With HSE12s, we obtain for Ni₂Zr₆Si₅Ge [P1] (small pair separation) (remark: doubtful: it includes the strain energy of another functional's geometry) a pair interaction energy (negative = attractive) of -0.006 eV.
Calculations on Zn₃Sr₄SF₁₃ [P1] (well-separated dopants) with r²SCAN (remark: doubtful: the reference from which the result counts may be unsound) yield a pair interaction energy (negative = attractive) of -0.580 eV.